tetragonal AlFeY2C (space group P4/mmm) / r²SCAN / unscreened intraband plasma energy 3.22 eV / smallest principal value of unscreened ħω_p 2.30 eV / lowest bulk plasmon energy 14.45 eV / solar absorptance αs (opaque) 48 % / light transmittance τv of a 10 nm layer 21 % / width of the energy range where the principal components of Re ε differ in sign 0.00 eV
orthorhombic Ti2Zr (space group Cmcm) / r²SCAN / unscreened intraband plasma energy 3.44 eV / smallest principal value of unscreened ħω_p 2.42 eV / lowest bulk plasmon energy 9.38 eV / plasmonic quality factor −ε1/ε2 at 633 nm 0.12 / solar absorptance αs (opaque) 38 % / light transmittance τv of a 10 nm layer 17 %
orthorhombic UBa2RbS5 (space group Immm) / r2SCAN+rVV10 / size of the spin moment per uranium atom with spin-orbit interaction included 1.07 μB
InCr4S8 (space group F-43m) / r²SCAN / volume-normalised absorption cross-section of a small spherical particle in water over 400–700 nm 7.5 μm²/μm³ / volume-normalised absorption cross-section of a small spherical particle in water over 700–1350 nm 2.7 μm²/μm³
cubic AuNiV6 (space group Pm-3) / r²SCAN / optical dielectric constant (real part, 633 nm) -8.6 / ε″(633 nm) 36
tetragonal MgRbP (space group P4/nmm) / r2SCAN+rVV10 shifted to the HSE06 gap / calculated energy difference ΔE (absorption onset minus band gap) 0.12 eV / optical absorption edge at 10 μm⁻¹ (direct transitions only) 3.26 eV / 589 nm absorption coefficient due to k-conserving transitions 0.00 per μm / ideal solar cell efficiency for a 0.5 μm thick absorber with direct absorption only 11.4 %
triclinic NpNi2Na2Se4 (space group P-1) / r²SCAN / me* at 19° from a 1.2 m0 / electron effective mass in a direction tilted 15 degrees from the perpendicular to the ab plane 4.2 m0 / electron mass 15° off the [110] direction 6.3 m0
monoclinic ZrPu2Na3S6 (space group C2/m) / r²SCAN / spontaneous magnetization 0.47 T / spin polarization ratio at the Fermi level 100 %
triclinic PdAgLa2O6 (space group P-1) / r²SCAN / Bader partial charge averaged over Ag sites 0.96 e / Bader partial charge averaged over La sites 2.17 e / Bader partial charge averaged over Pd sites 1.43 e / Bader partial charge averaged over O sites -1.12 e
trigonal ordered K1.5Li0.5SeO4 (space group P-3m1) / r²SCAN / average Bader volume per K atom 18.3 Å³ / average Bader volume per Li atom 3.6 Å³ / average Bader volume per Se atom 8.1 Å³ / average Bader volume per O atom 16.8 Å³
monoclinic SnMn5Br12 (space group C2/m) / r2SCAN+U+rVV10 shifted to the HSE06 gap / optical absorption edge at 1 μm⁻¹ (direct transitions only) 3.90 eV / calculated energy difference ΔE (absorption onset minus band gap) 0.43 eV / optical absorption edge at 10 μm⁻¹ (direct transitions only) 4.41 eV / 589 nm absorption coefficient due to k-conserving transitions 0.00 per μm / ideal solar cell efficiency for a 0.5 μm thick absorber with direct absorption only 0.2 %
KSbBr4 (space group C2/c) / r2SCAN+rVV10 / formation energy from the elements -1.1 eV atom⁻¹
orthorhombic PdNb2Ta2 (space group Fmmm) / r²SCAN / absorptive part of the interband relative permittivity at 0.5 eV 109 / absorptive part of the interband relative permittivity at 0.75 eV 77 / absorptive part of the interband relative permittivity at 1 eV 50 / absorptive part of the interband relative permittivity at 1.25 eV 35 / absorptive part of the interband relative permittivity at 1.5 eV 28 / absorptive part of the interband relative permittivity at 2 eV 22
trigonal Ga2AgCu2Sc (space group P-3m1) / r²SCAN / Bader partial charge averaged over Sc sites 1.55 e / Bader partial charge averaged over Cu sites -0.43 e / Bader partial charge averaged over Ag sites -0.32 e / Bader partial charge averaged over Ga sites -0.19 e
cubic AgTe2 (space group Pa-3) / r2SCAN+rVV10 / NN Te–Te separation 2.72 Å / minimum Ag–Te interatomic distance 2.91 Å
tetragonal Zn2NiMg (space group I4/mmm) / r²SCAN / absorptive part of the interband relative permittivity at 3 eV 17 / absorptive part of the interband relative permittivity at 5 eV 5.0